Computed values

## Ti₆MoCo₅ (Cmmm, no. 65)
SG4 results
mean density of states in a window of roughly ±0.4 eV centred on EF: 0.959 states/eV per atom

## Cd₃Zn₃S₂Se₄ (Pm, no. 6), Te_S (next to 2 Cd and 2 Zn), 1/4 substitution
MN12-SX results
theoretical maximum gap around the Fermi energy: 1.553 eV
theoretical electronic gap between occupied and empty levels: 1.553 eV

## CrRh₃ (111) surface (Pm3̄m, no. 221), 8.6 Å slab
r²SCAN+rVV10 results
theoretical band-gap energy: 0.00 eV

## YUBi₂ (P4/mmm, no. 123)
LDA results
V/N: 29.5 Å³/atom

## rutile SnO₂ (P4₂/mnm, no. 136), Ge_O, 1/16 substitution
PBEsol+D3(BJ) results
theoretical maximum gap around the Fermi energy: 1.047 eV
theoretical electronic gap between occupied and empty levels: 0.000 eV
expt.: SnO2 (P42/mnm): band gap = 3.6 eV (n-type)

## MgCd₂SSe₂ (Cmc2₁, no. 36)
evGW0@PBEsol results
theoretical maximum gap around the Fermi energy: 2.310 eV
theoretical electronic gap between occupied and empty levels: 2.310 eV

## Zr6FeAl2 (P-62m), neutral Al vacancy, 27-atom cell
r2SCAN results
mean density of states in a window of roughly ±0.4 eV centred on EF: 1.077 states/eV per atom

## WFe2Ni (I-4m2)
PBEsol results
elastic tensor component C12: 218.2 GPa
elastic tensor component C13: 218.2 GPa
elastic tensor component C33: 373.4 GPa
elastic tensor component C44: 170.4 GPa
maximum spin magnetic moment on a single atom: 1.786 μ_B
Voigt-Reuss-Hill Poisson ratio ν_VRH: 0.303

## Sc2InN3 (P4/mmm), Se substituting for N (next to 1 In and 5 Sc), 1 in 24
PBEsol results
substitution energy E_sub: 2.69 eV

## ordered AlP₀.₈Sb₀.₂ (100) surface (I4̄, no. 82), 17.7 Å slab
HISS+SOC results
conduction band minimum below the vacuum level: 4.16 eV

## WCr₃Al₂C₂ (112̄0) surface (P3m1, no. 156), 7.2 Å slab
r2SCAN results
remark: doubtful
mean density of states in a window of roughly ±0.2 eV centred on EF: 0.464 states/eV per atom
spin polarization ratio near the Fermi energy: 42.74 %
maximum spin magnetic moment on a single atom: 2.769 μ_B

## Hf3Zr3C2N4 (P3m1), O substituting for C (next to 6 Zr), 1 in 6
rMS-RPBEl results
mean density of states in a window of roughly ±0.4 eV centred on EF: 0.263 states/eV per atom

## Pt2Pd4In (C2/m)
r2SCAN results
mean density of states in a window of roughly ±0.2 eV centred on EF: 0.868 states/eV per atom

## LaHfNO₂ (I2₁2₁2₁, no. 24), neutral V_N, supercell size: 30 atoms, reference: pure elements
SevenNet-l3i5+D3(BJ) (machine-learned potential) results
formation energy E_f: 4.65 eV

## Tl₂ZrSe₃ (010) surface (P2₁/m, no. 11), 8.0 Å slab
mBEEF results
IP: 5.74 eV

## Sc₂TaNbO₈ (Immm, no. 71)
HSE06 results
theoretical maximum gap around the Fermi energy: 3.643 eV
theoretical electronic gap between occupied and empty levels: 3.643 eV

## CaNi₂P₂O₈ (R3̄, no. 148), neutral V_O (3-fold site), 52 atoms per supercell
r2SCAN results
maximum atomic displacement in the host lattice: 0.753 Å

## Pt₆AuCu₅ (001) surface (Immm, no. 71), 11.6 Å slab
GAM results
remark: doubtful: it includes the strain energy of another functional's geometry
surface energy γ: 1.58 J m⁻²

## AlB2-type YB₂, Al_B, 1/16 substitution
PBEsol results
mean density of states in a window of roughly ±0.4 eV centred on EF: 0.362 states/eV per atom

## HfTi₅AlC₃ (R3m, no. 160), Nb_Hf, 1/4 substitution
TASK results
mean density of states in a window of roughly ±0.4 eV centred on EF: 0.426 states/eV per atom

## VMo₂ (001) surface (I4/mmm, no. 139), 18.4 Å slab
HISS results
mean density of states in a window of roughly ±0.2 eV centred on EF: 0.776 states/eV per atom

## FeCo3Ni4 (R3m), (11-20) surface, 6.1 Å film
r2SCAN results
surface energy γ: 2.43 J m⁻²

## Co₃Ag (112̄0) surface (P6̄m2, no. 187), 3.9 Å slab
WC results
mean density of states in a window of roughly ±0.2 eV centred on EF: 0.954 states/eV per atom
spin polarization ratio near the Fermi energy: -67.05 %
maximum spin magnetic moment on a single atom: 1.891 μ_B

## AgInTeSe (P2₁, no. 4)
r2SCAN results
mixing energy relative to AgInTe₂ and AgInSe₂ in the P21 structure: 10.63 meV per atom